Calculated properties

Q: What does DFT-r2SCAN give for the (110) face of tetragonal LuCu2O4 [I4_1/a, tetragonal] (outermost layer O, subsurface 2 Cu, from the bulk band edges)?
A: The E_vac − E_CBM is 5.4 eV.

Task: estimate the r2SCAN+rVV10 result for the (001) surface of Cd2TeSe [P-4m2] (ending in half a plane of Cd over Te, from the bulk band edges).
Answer: E_vac − E_CBM 4.4 eV

Task: estimate the r2SCAN+U+rVV10 result for the (20-1) face of monoclinic Rb2WBr6 [C2/m, monoclinic] (outermost layer RbBr3, subsurface W, from the bulk band edges).
Answer: E_vac − E_CBM 4.6 eV

Task: estimate the r2SCAN+rVV10 result for the (112) face of orthorhombic BaSnS3 [Pnma, orthorhombic] (outermost layer half a plane of S, subsurface half a plane of S and 2 S, from the bulk band edges).
Answer: E_vac − E_CBM 4.6 eV

Q: What does DFT-r2SCAN give for the (311) face of rock-salt MgSe [Fm-3m, cubic] (outermost layer half a plane of Mg, subsurface Se, from the bulk band edges)?
A: The E_vac − E_CBM is 2.7 eV.

Q: What does r2SCAN+U give for the (100) face of monoclinic Zn2Fe3VO8 [C2/m, monoclinic] (outermost layer FeVO4, subsurface Zn, from the bulk band edges)?
A: The E_vac − E_CBM is 4.4 eV.

Task: estimate the DFT-HSE06 result for the (110) face of pyrite-type MgTe2 (outermost layer Te, subsurface Mg (out of Mg2Te2) and Te, from the bulk band edges).
Answer: E_vac − E_CBM 3.9 eV

Q: What does DFT-HSE06 give for the (010) face of orthorhombic Cu2GeTeS2 [Imm2, orthorhombic] (outermost layer Cu, subsurface S, from the bulk band edges)?
A: The E_vac − E_CBM is 4.1 eV.

Q: What does DFT-HSE06 give for the (11-20) face of hexagonal YInO3 [P6_3cm, hexagonal] (outermost layer O, subsurface 2 O, 3 In, 2 O, O and Y6O6, from the bulk band edges)?
A: The E_vac − E_CBM is 3.1 eV.

Q: What does DFT-HSE06 give for the (001) face of orthorhombic PrP3O9 [C222_1, orthorhombic] (outermost layer half a plane of O, subsurface O and PO3, from the bulk band edges) (remark: 4f levels left out)?
A: The E_vac − E_CBM is 1.2 eV.

Task: estimate the r2SCAN+U result for the (0001) face of rhombohedral CoRuF6 [R-3, rhombohedral] (outermost layer half a plane of Co, subsurface 3 F, from the bulk band edges).
Answer: E_vac − E_CBM 7.0 eV

Task: estimate the DFT-HSE06 result for the (221) surface of CrO [Cccm] (ending in half a plane of Cr over O, from the bulk band edges).
Answer: E_vac − E_CBM 2.4 eV

Task: estimate the r2SCAN+rVV10 result for the (20-1) surface of Ba2Bi2O2Se3 [C2/m] (ending in Se over Bi, from the bulk band edges).
Answer: E_vac − E_CBM 3.4 eV

Task: estimate the DFT-r2SCAN result for the (02-21) surface of Cu4SnP10 [R3m] (ending in half a plane of P over Cu3P, from the bulk band edges).
Answer: E_vac − E_CBM 4.6 eV

Task: estimate the DFT-HSE06 result for the (100) surface of Rb2NaMoF6 [Fm-3m] (ending in half a plane of Rb over F, from the bulk band edges).
Answer: E_vac − E_CBM -0.6 eV

Q: What does DFT-r2SCAN give for the (01-12) face of rhombohedral ZnSnF6 [R-3, rhombohedral] (outermost layer half a plane of F, subsurface 2 F and ZnSn, from the bulk band edges)?
A: The E_vac − E_CBM is 5.9 eV.

Q: What does DFT-r2SCAN give for the (010) surface of La2Zr2O7 [Cmc21] (ending in LaO over O, from the bulk band edges)?
A: The E_vac − E_CBM is 2.2 eV.

Q: What does DFT-r2SCAN give for the (20-1) surface of SrRuO3 [Cm] (ending in Sr over O, from the bulk band edges)?
A: The E_vac − E_CBM is 2.4 eV.

Q: What does DFT-HSE06 give for the (10-14) surface of Ba2NiTeO6 [R-3m] (ending in half a plane of Ba over O, from the bulk band edges)?
A: The E_vac − E_CBM is 1.0 eV.

Q: What does r2SCAN+rVV10 give for the (100) face of triclinic SbOF3 [P-1, triclinic] (outermost layer F, subsurface F and F, from the bulk band edges)?
A: The E_vac − E_CBM is 6.5 eV.

Q: What does DFT-r2SCAN give for the (0001) face of hexagonal Dy2O3 (outermost layer O, subsurface Dy, from the bulk band edges) (remark: 4f levels left out)?
A: The E_vac − E_CBM is 1.8 eV.

Task: estimate the DFT-HSE06 result for the (100) surface of Au2S [Pn-3m] (ending in half a plane of Au over S, from the bulk band edges).
Answer: E_vac − E_CBM 4.1 eV

Q: What does DFT-HSE06 give for the (001) face of monoclinic LaY3O6 [C2, monoclinic] (outermost layer Y, subsurface O, from the bulk band edges)?
A: The E_vac − E_CBM is 0.0 eV.

Q: What does DFT-HSE06 give for the (010) face of orthorhombic CdSO4 [Cmcm, orthorhombic] (outermost layer 2 O, subsurface S, from the bulk band edges)?
A: The E_vac − E_CBM is 4.5 eV.